First-principles data

We ran r2SCAN+D3(BJ) on orthorhombic Br2 Cl3 Cs2 I1 Th1 (Fmm2, orthorhombic) and found that its hole conductivity effective mass (directional harmonic mean) is 1.002 m0 and its largest normal-mode wavenumber at the simulation cell's Brillouin-zone center is 282.6 1/cm.

We ran GLLB-SC on tetragonal Hg2 Mg1 Pb1 S4 (I4̄2m, tetragonal) and found that its hole conductivity effective mass (directional harmonic mean) is 0.881 m0.

We ran BLYP on monoclinic Ge1 K2 Se1 Te1 (P2₁/m, monoclinic) and found that its hole conductivity effective mass (directional harmonic mean) is 0.507 m0.

When orthorhombic Ba5 O8 Sr1 Zr1 (Immm, orthorhombic) is calculated with SOGGA (remark: doubtful), the hole conductivity effective mass (directional harmonic mean) is 0.990 m0.